Simulation summary

Tb5Sb3 (space group P63/mcm)
functional: r2SCAN+rVV10
remark: 4f moments left out
log moment slope with log volume: 0.62
hydrostatic bulk modulus: 73.7 GPa

Y2FeAl3 (space group R-3m, rhombohedral)
functional: r2SCAN meta-GGA
log moment slope with log volume: 0.73
hydrostatic bulk modulus: 82.8 GPa

kappa-Co3AlC
functional: r2SCAN meta-GGA
log moment slope with log volume: 1.57
hydrostatic bulk modulus: 222 GPa

FeCoRhGa (space group F-43m, cubic)
functional: r2SCAN meta-GGA
log moment slope with log volume: 0.29
hydrostatic bulk modulus: 204 GPa

La4AlSn3 (space group Pmm2, orthorhombic)
functional: r2SCAN meta-GGA
log moment slope with log volume: -0.62
hydrostatic bulk modulus: 57.0 GPa

Sc8Ni2Ag (space group C2/m, monoclinic)
functional: r2SCAN meta-GGA
log moment slope with log volume: 0.81
hydrostatic bulk modulus: 67.8 GPa

Sc2FeGe2 (space group C2/m, monoclinic)
functional: r2SCAN meta-GGA
log moment slope with log volume: 1.21
hydrostatic bulk modulus: 102 GPa

V2Mo3Cr2 (space group C2/m, monoclinic)
functional: r2SCAN meta-GGA
log moment slope with log volume: 4.04
hydrostatic bulk modulus: 174 GPa